Relaxed structures from a DFT study of randomly placed F atoms on Rh sites in Rh (Fm-3m); 2.9 per 100 lattice sites

They can include metastable forms, forms that only their symmetry keeps from distorting, and reference structures, such as a clean host or a free molecule. Many lattices were held, and may come from another functional. Learned potentials proposed many of the starting structures, and made any amorphous part.

A periodic cell (6 F and 202 Rh atoms), relaxed in PBEsol with the lattice free:
208
Lattice="3.7757 -9.4319 9.4303 3.7707 -7.5513 -11.3201 13.198 5.6568 0.0046" pbc="T T T"
Rh 11.308 -5.693 -9.45
Rh 17.045 -3.754 -9.458
Rh 5.674 -7.566 -9.407
Rh 7.534 -5.658 -9.4
Rh 9.424 -3.782 -9.422
Rh 13.179 -3.779 -9.438
Rh 15.088 -1.91 -9.431
Rh 5.693 -9.444 -7.56
Rh 9.409 -9.445 -7.551
Rh 11.307 -7.561 -7.554
Rh 3.796 -7.55 -7.543
Rh 7.548 -7.542 -7.523
Rh 5.663 -5.659 -7.537
Rh 9.43 -5.662 -7.537
Rh 13.174 -5.682 -7.533
Rh 17.005 -5.691 -7.519
Rh 7.543 -3.768 -7.527
Rh 11.312 -3.784 -7.543
Rh 15.087 -3.75 -7.506
Rh 13.187 -1.902 -7.543
Rh 15.083 -0.005 -7.529
Rh 5.648 -11.333 -5.681
Rh 9.426 -11.324 -5.67
Rh 7.548 -9.449 -5.673
Rh 11.309 -9.44 -5.663
Rh 5.665 -7.559 -5.659
Rh 9.428 -7.555 -5.656
Rh 13.188 -7.56 -5.661
Rh 16.976 -7.571 -5.651
Rh 3.791 -5.657 -5.661
Rh 11.317 -5.67 -5.657
Rh 15.084 -5.681 -5.664
Rh 1.885 -3.77 -5.654
Rh 16.992 -3.789 -5.653
Rh 7.534 -1.901 -5.652
Rh 11.308 -1.899 -5.656
Rh 15.097 -1.95 -5.714
Rh 13.164 0.008 -5.681
Rh 7.541 -5.662 -5.643
Rh 5.644 -3.777 -5.641
Rh 9.43 -3.785 -5.648
Rh 13.185 -3.79 -5.65
F 14.913 -0.369 -4.117
Rh 9.425 -13.204 -3.781
Rh 7.53 -11.323 -3.78
Rh 11.311 -11.33 -3.769
Rh 15.082 -11.336 -3.772
Rh 5.657 -9.444 -3.772
Rh 9.434 -9.45 -3.772
Rh 13.185 -9.443 -3.775
Rh 16.969 -9.449 -3.767
Rh 3.793 -7.563 -3.754
Rh 7.544 -7.561 -3.773
Rh 11.311 -7.556 -3.763
Rh 15.085 -7.559 -3.769
Rh 18.862 -7.567 -3.766
Rh 5.637 -5.664 -3.766
Rh 9.447 -5.665 -3.773
Rh 13.202 -5.671 -3.765
Rh 16.972 -5.678 -3.765
Rh 7.539 -3.789 -3.771
Rh 11.322 -3.762 -3.755
Rh 15.095 -3.775 -3.77
Rh 9.42 -1.893 -3.762
Rh 13.173 -1.921 -3.751
Rh 7.522 -0.03 -3.765
Rh 11.321 -0.018 -3.761
Rh 13.191 1.875 -3.765
Rh 3.737 -3.783 -3.736
Rh 5.622 -1.905 -3.744
Rh 9.408 -15.062 -1.864
Rh 7.558 -13.224 -1.886
Rh 11.322 -13.227 -1.877
Rh 15.075 -13.213 -1.867
Rh 5.667 -11.341 -1.884
Rh 9.43 -11.326 -1.88
Rh 13.196 -11.324 -1.881
Rh 16.965 -11.335 -1.875
Rh 7.547 -9.449 -1.885
Rh 11.311 -9.439 -1.881
Rh 15.082 -9.442 -1.885
Rh 18.86 -9.449 -1.881
Rh 5.663 -7.564 -1.885
Rh 13.201 -7.558 -1.879
Rh 16.975 -7.563 -1.88
Rh 9.421 -7.549 -1.883
Rh 3.763 -5.666 -1.901
Rh 7.544 -5.674 -1.881
Rh 11.311 -5.672 -1.879
Rh 15.09 -5.673 -1.882
Rh 1.871 -3.843 -1.934
Rh 5.672 -3.807 -1.9
Rh 9.421 -3.782 -1.881
Rh 13.194 -3.783 -1.872
Rh 16.972 -3.79 -1.877
Rh 7.508 -1.874 -1.868
Rh 11.309 -1.885 -1.868
Rh 15.086 -1.91 -1.865
Rh 9.422 -0.016 -1.867
Rh 13.201 -0.009 -1.873
Rh 5.734 0.057 -1.916
Rh 11.293 1.873 -1.853
Rh 13.22 3.747 -1.872
F 3.742 -1.951 -1.185
F 3.495 0.35 -0.517
Rh 7.555 -15.11 0.009
Rh 9.432 -13.205 0.012
Rh 7.545 -11.326 0.005
Rh 11.315 -11.324 0.004
Rh 15.087 -11.33 0.005
Rh 5.659 -9.453 0.01
Rh 9.431 -9.441 0.005
Rh 13.211 -9.448 0.012
Rh 16.977 -9.445 0.004
Rh 3.778 -7.561 -0.004
Rh 7.543 -7.565 0.002
Rh 11.314 -7.554 0.004
Rh 15.086 -7.555 0.001
Rh 18.867 -7.568 0.006
Rh 5.661 -5.676 0.002
Rh 9.422 -5.662 0.007
Rh 13.198 -5.669 0.005
Rh 16.975 -5.675 0.006
Rh 3.769 -3.848 0.025
Rh 7.535 -3.777 0.003
Rh 11.307 -3.782 0.01
Rh 15.084 -3.785 0.005
Rh 1.873 -1.93 0.011
Rh 5.657 -1.915 -0.014
Rh 9.425 -1.887 0.006
Rh 13.194 -1.901 0.007
Rh 0.025 0.005 0
Rh 7.53 0.023 -0.012
Rh 11.318 0.019 0.025
Rh 15.077 -0.017 -0.011
Rh 5.695 1.89 -0.019
Rh 9.45 1.872 0.049
Rh 13.202 1.87 0
Rh 11.322 3.763 0.013
F 3.973 -1.242 1.242
Rh 7.543 -13.21 1.895
Rh 5.658 -11.335 1.895
Rh 9.424 -11.327 1.894
Rh 13.193 -11.325 1.902
Rh 7.542 -9.447 1.892
Rh 11.312 -9.437 1.889
Rh 15.098 -9.449 1.89
Rh 5.664 -7.557 1.899
Rh 9.421 -7.551 1.892
Rh 13.198 -7.556 1.888
Rh 16.965 -7.551 1.893
Rh 7.536 -5.677 1.888
Rh 11.311 -5.669 1.89
Rh 15.092 -5.664 1.89
Rh 3.774 -5.645 1.874
Rh 1.879 -3.786 1.891
Rh 5.657 -3.776 1.902
Rh 9.424 -3.775 1.888
Rh 13.193 -3.78 1.889
Rh 16.969 -3.775 1.894
Rh 7.501 -1.883 1.863
Rh 11.315 -1.874 1.896
Rh 15.085 -1.898 1.894
Rh 5.628 0.023 1.904
Rh 9.444 0.001 1.883
Rh 13.199 -0.025 1.89
F 11.487 2.198 2.288
Rh 3.769 -3.758 3.748
Rh 7.544 -11.333 3.801
Rh 5.656 -9.445 3.779
Rh 9.427 -9.446 3.779
Rh 13.192 -9.446 3.781
Rh 3.772 -7.552 3.772
Rh 7.547 -7.559 3.779
Rh 11.313 -7.557 3.787
Rh 15.068 -7.554 3.79
Rh 5.653 -5.656 3.772
Rh 9.419 -5.658 3.767
Rh 13.209 -5.664 3.771
Rh 16.97 -5.671 3.779
Rh 7.537 -3.766 3.763
Rh 11.312 -3.789 3.788
Rh 15.093 -3.778 3.778
Rh 9.418 -1.889 3.765
Rh 13.201 -1.9 3.783
Rh 11.305 -0.029 3.791
Rh 15.089 -0.017 3.775
Rh 9.433 -7.55 5.639
Rh 13.233 -7.572 5.64
Rh 5.65 -7.543 5.647
Rh 11.303 -5.628 5.626
Rh 5.676 -11.355 5.67
Rh 7.552 -9.453 5.67
Rh 3.77 -5.657 5.653
Rh 7.542 -5.674 5.668
Rh 15.099 -5.666 5.671
Rh 9.414 -3.773 5.656
Rh 13.217 -3.787 5.66
Rh 16.99 -3.791 5.682
Rh 11.311 -1.894 5.668
Rh 15.089 -1.905 5.672
F 11.592 -7.229 7.238
Rh 5.621 -9.444 7.485
Rh 3.77 -7.545 7.536
Rh 7.588 -7.511 7.491
Rh 9.424 -5.644 7.552
Rh 13.225 -5.641 7.578
Rh 15.076 -3.801 7.565

A periodic cell (6 F and 202 Rh atoms), relaxed in PBEsol with the lattice free:
208
Lattice="3.7737 -7.5474 -11.3194 -11.3138 3.7725 -7.5429 7.5448 11.3204 -3.7734" pbc="T T T"
Rh -1.866 3.755 -20.755
Rh 0.001 5.654 -20.753
Rh -5.655 -1.894 -18.862
Rh -3.768 -0.009 -18.867
Rh -1.896 1.888 -18.86
Rh -3.776 3.772 -18.866
Rh -0.014 3.778 -18.853
Rh -1.895 5.655 -18.868
Rh 1.883 5.658 -18.865
Rh -0.007 7.543 -18.861
Rh -5.664 -3.78 -16.975
Rh -7.55 -1.895 -16.981
Rh -3.782 -1.891 -16.969
Rh -5.655 -0.008 -16.977
Rh -1.864 -0.019 -16.992
Rh -3.763 1.872 -16.982
Rh -0.011 1.888 -16.976
Rh 3.777 1.874 -16.975
Rh -1.89 3.781 -16.966
Rh 1.886 3.762 -16.982
Rh 5.664 3.762 -16.977
Rh -3.776 5.645 -16.971
Rh 3.779 5.649 -16.979
Rh 0.002 5.655 -16.985
Rh -1.887 7.538 -16.97
Rh 1.879 7.541 -16.964
Rh -0.016 9.418 -16.977
Rh -3.781 -3.779 -15.078
Rh -0.001 -3.774 -15.076
Rh -5.663 -1.897 -15.094
Rh -1.888 -1.907 -15.102
Rh 1.888 -1.893 -15.086
Rh -7.537 -0.009 -15.082
Rh -3.763 -0.008 -15.076
Rh -0.001 -0.003 -15.085
Rh 3.773 -0.007 -15.089
Rh -5.66 1.872 -15.091
Rh -1.878 1.888 -15.087
Rh 1.887 1.879 -15.091
Rh 5.658 1.877 -15.09
Rh -3.779 3.755 -15.084
Rh 0.005 3.769 -15.092
Rh 3.773 3.768 -15.094
Rh 7.552 3.754 -15.095
Rh 1.889 5.641 -15.101
Rh 5.67 5.645 -15.102
Rh -1.876 5.66 -15.089
Rh -3.776 7.537 -15.085
Rh -0.002 7.538 -15.093
Rh 3.797 7.543 -15.117
Rh -1.886 9.428 -15.066
Rh 1.885 9.46 -15.103
F 2.174 7.84 -13.413
Rh 0.002 -5.67 -13.213
Rh -1.894 -3.779 -13.192
Rh 1.887 -3.782 -13.207
Rh -3.77 -1.892 -13.206
Rh -0.002 -1.893 -13.205
Rh 3.771 -1.896 -13.207
Rh -5.703 -0.023 -13.221
Rh -1.873 -0.017 -13.214
Rh 1.881 -0.004 -13.201
Rh 5.658 -0.007 -13.203
Rh -7.555 1.886 -13.208
Rh -3.751 1.913 -13.235
Rh -0.005 1.883 -13.195
Rh 3.768 1.882 -13.203
Rh 7.54 1.884 -13.208
Rh -5.665 3.768 -13.211
Rh -1.873 3.778 -13.211
Rh 1.886 3.784 -13.203
Rh 5.652 3.769 -13.206
Rh 9.43 3.771 -13.211
Rh -3.775 5.647 -13.207
Rh 3.779 5.637 -13.202
Rh 0.028 5.669 -13.218
Rh 7.543 5.652 -13.202
Rh -5.651 7.535 -13.193
Rh -1.876 7.522 -13.21
Rh 5.639 7.538 -13.207
Rh -3.75 9.428 -13.193
Rh -0.012 9.435 -13.194
Rh -1.871 11.287 -13.182
F -4.024 0.297 -11.555
Rh -3.782 7.53 -11.354
Rh 0.043 7.483 -11.368
Rh 1.875 -5.658 -11.322
Rh -0.006 -3.773 -11.311
Rh 3.779 -3.792 -11.325
Rh -1.894 -1.875 -11.326
Rh 1.882 -1.899 -11.318
Rh 5.66 -1.898 -11.32
Rh -7.533 -0.006 -11.304
Rh -0.018 -0.007 -11.317
Rh 3.771 -0.017 -11.328
Rh -9.426 1.878 -11.307
Rh -5.683 1.907 -11.28
Rh -1.877 1.891 -11.302
Rh 1.881 1.88 -11.318
Rh 5.655 1.876 -11.312
Rh -7.526 3.76 -11.317
Rh -3.767 3.754 -11.317
Rh -0.006 3.775 -11.318
Rh 3.776 3.764 -11.322
Rh 7.548 3.765 -11.312
Rh -5.654 5.654 -11.321
Rh -1.885 5.671 -11.321
Rh 1.861 5.679 -11.335
Rh 5.658 5.651 -11.32
Rh 9.424 5.654 -11.319
Rh 3.776 7.543 -11.316
Rh 7.533 7.549 -11.32
Rh -5.644 9.44 -11.328
Rh 1.863 9.463 -11.312
Rh -3.749 11.31 -11.334
Rh 0.032 11.36 -11.334
Rh -1.866 13.186 -11.321
F -1.438 8.946 -10.927
Rh -3.753 -1.83 -9.462
Rh -1.914 -0.023 -9.451
Rh -3.778 5.639 -9.45
Rh 1.875 7.541 -9.452
Rh 1.89 -3.785 -9.427
Rh -0.002 -1.896 -9.431
Rh 3.77 -1.899 -9.438
Rh -5.665 0.007 -9.402
Rh 1.885 -0.018 -9.44
Rh 5.655 -0.009 -9.442
Rh -7.53 1.894 -9.404
Rh -3.772 1.877 -9.419
Rh -0.012 1.875 -9.417
Rh 3.751 1.888 -9.425
Rh -9.433 3.772 -9.436
Rh -5.664 3.778 -9.429
Rh -1.886 3.794 -9.445
Rh 1.893 3.783 -9.445
Rh 5.655 3.766 -9.435
Rh -7.554 5.655 -9.437
Rh -0.013 5.66 -9.416
Rh 3.777 5.661 -9.443
Rh 7.542 5.652 -9.429
Rh -5.643 7.539 -9.439
Rh 5.653 7.545 -9.441
Rh 9.424 7.537 -9.427
Rh 3.78 9.433 -9.438
Rh -3.808 9.481 -9.443
Rh 0 9.472 -9.417
Rh -1.888 11.326 -9.435
Rh 1.892 11.306 -9.434
Rh -0.018 13.207 -9.413
F -2.345 7.819 -9.109
Rh 1.884 -1.899 -7.551
Rh -3.753 -0.021 -7.559
Rh -0.006 -0.015 -7.557
Rh 3.773 -0.016 -7.555
Rh -1.909 1.876 -7.557
Rh 1.911 1.876 -7.586
Rh 5.652 1.878 -7.55
Rh -3.744 3.793 -7.559
Rh -0.017 3.797 -7.579
Rh -5.678 5.629 -7.555
Rh 1.887 5.658 -7.556
Rh 1.866 9.432 -7.57
Rh 1.89 13.188 -7.569
Rh -1.885 -1.886 -7.545
Rh -7.566 3.773 -7.543
Rh 3.785 3.774 -7.541
Rh -1.896 5.636 -7.535
Rh 5.661 5.657 -7.546
Rh -3.816 7.522 -7.508
Rh 0.002 7.53 -7.545
Rh 3.768 7.546 -7.548
Rh 7.534 7.538 -7.549
Rh 5.664 9.427 -7.544
Rh -1.871 9.478 -7.514
Rh 0.006 11.325 -7.538
Rh 3.785 11.302 -7.543
F -5.412 2.137 -7.247
F 0.269 2.118 -5.928
Rh -1.864 -0.003 -5.657
Rh 1.885 -0.024 -5.657
Rh 3.747 1.877 -5.662
Rh -1.888 3.778 -5.65
Rh -3.766 5.637 -5.653
Rh 0 5.647 -5.661
Rh 3.759 5.646 -5.663
Rh -1.891 7.54 -5.664
Rh 5.653 7.536 -5.661
Rh 1.881 7.551 -5.67
Rh 3.775 9.43 -5.665
Rh 7.557 9.419 -5.662
Rh 5.661 11.314 -5.666
Rh 0.007 -1.874 -5.648
Rh -3.728 1.858 -5.63
Rh -5.673 3.791 -5.631
Rh 1.908 3.796 -5.649
Rh -0.002 0.009 -3.781
Rh -1.886 1.889 -3.806
Rh 1.896 1.874 -3.764
Rh -0.006 3.777 -3.761
Rh 3.775 3.774 -3.77
Rh 1.885 5.657 -3.766
Rh 3.763 7.545 -3.782
Rh 5.66 9.423 -3.771
Rh 7.541 11.315 -3.782
Rh -0.011 1.88 -1.917
Rh 1.884 3.766 -1.89
Rh 3.771 5.655 -1.889

A periodic cell (6 F and 202 Rh atoms), relaxed in PBEsol with the lattice free:
208
Lattice="0.0003 7.5435 11.3273 0.0042 -11.3155 7.5515 15.0792 -0.0037 0.0028" pbc="T T T"
Rh 15.075 -1.881 1.788
Rh 1.894 0.019 1.846
Rh 7.532 -1.899 1.892
Rh 11.319 -1.887 1.898
Rh 5.639 -0.032 1.888
Rh 9.428 -0.005 1.889
Rh 13.173 0.021 1.864
F 3.128 -2.178 2.511
F 13.787 -1.943 3.649
Rh 9.432 -5.655 3.776
Rh 1.873 -5.641 3.781
Rh 13.189 -5.626 3.804
Rh 0.008 -3.839 3.786
Rh 3.801 -3.756 3.807
Rh 7.538 -3.78 3.782
Rh 11.328 -3.768 3.777
Rh 5.669 -1.881 3.786
Rh 9.448 -1.887 3.776
Rh 3.785 -0.01 3.781
Rh 7.537 0.004 3.773
Rh 11.333 -0.014 3.774
Rh 15.068 0.077 3.775
Rh 1.883 1.872 3.777
Rh 5.652 1.875 3.77
Rh 9.435 1.878 3.779
Rh 13.218 1.869 3.779
F 1.222 -1.747 3.903
Rh 3.779 -5.638 5.649
Rh 11.329 -1.885 5.644
Rh 13.191 -7.551 5.652
Rh 1.867 -7.52 5.688
Rh 5.666 -7.542 5.664
Rh 9.429 -7.544 5.661
Rh 7.539 -5.657 5.673
Rh 11.309 -5.662 5.676
Rh 15.077 -5.661 5.677
Rh 1.902 -3.788 5.687
Rh 5.667 -3.769 5.669
Rh 9.433 -3.776 5.664
Rh 13.18 -3.796 5.681
Rh 3.785 -1.876 5.665
Rh 7.548 -1.886 5.665
Rh 15.067 -1.903 5.75
Rh 1.905 0.013 5.702
Rh 5.667 0.001 5.67
Rh 9.434 0.001 5.66
Rh 13.182 0.007 5.679
Rh 3.776 1.875 5.659
Rh 7.546 1.884 5.668
Rh 11.309 1.884 5.664
Rh 15.077 1.883 5.684
Rh 1.894 3.766 5.679
Rh 5.655 3.767 5.66
Rh 13.187 3.772 5.67
Rh 1.89 -9.42 7.544
Rh 5.645 -9.442 7.533
Rh 13.192 -9.427 7.539
Rh 7.552 -7.55 7.542
Rh 3.788 -7.543 7.532
Rh 1.894 -1.886 7.537
Rh 9.427 -1.889 7.542
Rh 13.202 -1.898 7.516
Rh 1.886 1.889 7.547
Rh 9.432 1.887 7.549
Rh 0 3.775 7.545
Rh 3.774 3.772 7.541
Rh 7.534 3.778 7.547
Rh 11.311 3.782 7.55
Rh 9.429 -9.437 7.551
Rh 11.304 -7.545 7.553
Rh 15.068 -7.547 7.552
Rh 1.897 -5.67 7.561
Rh 5.658 -5.662 7.555
Rh 9.427 -5.66 7.556
Rh 13.203 -5.659 7.581
Rh 0.006 -3.774 7.561
Rh 3.786 -3.77 7.555
Rh 7.544 -3.775 7.555
Rh 11.3 -3.772 7.557
Rh 5.662 -1.883 7.556
Rh 3.776 0.008 7.572
Rh 7.553 0.002 7.562
Rh 11.311 -0.012 7.553
Rh 15.071 -0.001 7.565
Rh 5.662 1.888 7.55
Rh 13.187 1.881 7.555
Rh 3.785 -9.461 9.433
Rh 0.008 -9.428 9.423
Rh 7.537 -9.442 9.427
Rh 11.315 -9.432 9.432
Rh 1.917 -7.57 9.398
Rh 5.661 -7.557 9.435
Rh 9.419 -7.559 9.441
Rh 13.197 -7.553 9.433
Rh 3.791 -5.663 9.439
Rh 7.541 -5.663 9.443
Rh 11.305 -5.665 9.449
Rh 15.057 -5.646 9.422
Rh 1.9 -3.768 9.429
Rh 5.657 -3.776 9.439
Rh 9.428 -3.773 9.445
Rh 13.191 -3.767 9.444
Rh 0.004 -1.894 9.438
Rh 3.768 -1.891 9.435
Rh 7.538 -1.891 9.435
Rh 11.32 -1.89 9.448
Rh 5.662 0 9.437
Rh 9.429 -0.005 9.443
Rh 0.002 1.889 9.432
Rh 3.784 1.889 9.439
Rh 7.542 1.89 9.44
Rh 11.297 1.881 9.436
Rh 1.893 3.763 9.427
Rh 5.655 3.772 9.443
Rh 9.422 3.771 9.437
Rh 13.191 3.754 9.438
Rh 0.002 5.663 9.428
Rh 7.535 5.656 9.442
Rh 11.315 5.658 9.434
Rh 1.879 0.008 9.451
Rh 13.189 0 9.467
Rh 3.773 5.658 9.456
F 1.61 -5.939 11.057
Rh 3.78 -7.563 11.329
Rh 7.544 -7.567 11.325
Rh 15.059 -7.576 11.347
Rh 11.316 -7.546 11.327
Rh 5.639 -5.662 11.327
Rh 9.422 -5.658 11.326
Rh 13.216 -5.657 11.336
Rh 0.007 -3.765 11.331
Rh 3.758 -3.79 11.322
Rh 7.541 -3.775 11.324
Rh 11.314 -3.772 11.333
Rh 1.892 -1.915 11.349
Rh 5.653 -1.891 11.331
Rh 9.427 -1.891 11.334
Rh 13.205 -1.899 11.339
Rh 0.03 -0.017 11.293
Rh 3.778 -0.001 11.323
Rh 7.539 -0.01 11.327
Rh 11.317 -0.017 11.333
Rh 1.903 1.887 11.313
Rh 5.66 1.889 11.329
Rh 9.427 1.882 11.325
Rh 13.176 1.902 11.298
Rh 3.783 3.783 11.322
Rh 7.535 3.77 11.329
Rh 11.298 3.776 11.321
Rh 15.076 3.768 11.296
Rh 1.871 5.664 11.32
Rh 9.421 5.654 11.327
Rh 13.187 5.668 11.329
Rh 3.777 7.505 11.344
Rh 7.537 7.536 11.329
Rh 5.637 5.65 11.353
F 13.584 0.276 13.133
Rh 9.43 -7.543 13.213
Rh 3.748 -5.652 13.188
Rh 7.548 -5.654 13.206
Rh 11.315 -5.656 13.216
Rh 15.077 -5.652 13.229
Rh 1.877 -3.765 13.215
Rh 5.652 -3.778 13.207
Rh 9.433 -3.77 13.215
Rh 13.206 -3.752 13.223
Rh 0.034 -1.888 13.247
Rh 3.778 -1.894 13.196
Rh 7.545 -1.888 13.217
Rh 11.332 -1.87 13.22
Rh 1.879 0.005 13.197
Rh 5.66 0.001 13.209
Rh 9.442 0.002 13.215
Rh 0.054 1.929 13.191
Rh 3.781 1.903 13.206
Rh 7.544 1.884 13.214
Rh 11.3 1.881 13.213
Rh 13.174 3.727 13.183
Rh 1.847 3.76 13.167
Rh 5.656 3.782 13.212
Rh 9.43 3.766 13.217
Rh 5.654 -5.657 15.092
Rh 9.418 -5.656 15.107
Rh 13.212 -5.659 15.113
Rh 1.893 -5.639 15.074
Rh 0.021 -3.753 15.102
Rh 3.78 -3.796 15.092
Rh 7.541 -3.771 15.097
Rh 11.314 -3.771 15.102
Rh 5.647 -1.895 15.093
Rh 9.432 -1.887 15.1
Rh 13.21 -1.883 15.096
Rh 0.024 -0.02 15.11
Rh 3.793 0.029 15.093
Rh 7.547 0.008 15.103
Rh 11.324 0.006 15.097
Rh 5.643 1.874 15.098
F 2.223 -1.676 15.329
Rh 1.888 -3.785 16.999
Rh 5.663 -3.786 16.993
Rh 9.428 -3.77 16.985
Rh 13.195 -3.765 16.981
Rh 3.804 -1.909 17.013
Rh 7.543 -1.895 16.986
Rh 11.309 -1.882 16.982
Rh 15.076 -1.891 16.981
Rh 11.303 -3.775 18.874
Rh 15.077 -3.758 18.858
